## a-HfO2 (6.7 OH/nm²), reaction O-H* + Hf(NMe2)4 → O-Hf(NMe2)3* + HNMe2 (Hf(NMe2)4 = tetrakis(dimethylamido)hafnium) at a full inhibitor layer of benzoic acid (bound by PhCOOH + OH* → C7H5O2* + H2O; 5.0 per nm²), less one molecule per cell,, 1.19 nm² surface unit cell, gas-phase pressure of 10 Pa
transition-state theory on optB88-vdW//r2SCAN+rVV10 results
remark: not checked against measurements; a higher saddle may lie on the way; a surface atom is drawn up, over an unknown barrier; an unconfirmed saddle; one patch of a glass that a learned potential made; the inhibitors move aside, over an unknown barrier; with estimated vibrations
log10[k(250 °C)/s⁻¹] for the adsorbed precursor state reacting: -16.0